DFT-PBE run on TaNbP2 (C2) finished: shortest distance from Nb to its first shell of neighbours = 2.536 Å, longest distance from Nb to its first shell of neighbours = 2.548 Å
DFT (LDA) run on Sr₂AlNbO₆ (strontium aluminum niobate) (P4/mmm, no. 123), -0.8% equibiaxial strain in (001) (remark: doubtful) finished: shortest distance from Nb to its first shell of neighbours = 1.929 Å, longest distance from Nb to its first shell of neighbours = 1.947 Å
DFT-r2SCAN run on ScPb₂NbO₆ (Pmm2, no. 25), under uniaxial strain of +1.6% in the [010] direction (remark: doubtful) finished: shortest distance from Nb to its first shell of neighbours = 1.816 Å
DFT-PBEsol run on Sr₂RuNbO₆ (C2/m, no. 12) finished: shortest distance from Nb to its first shell of neighbours = 1.975 Å, longest distance from Nb to its first shell of neighbours = 1.976 Å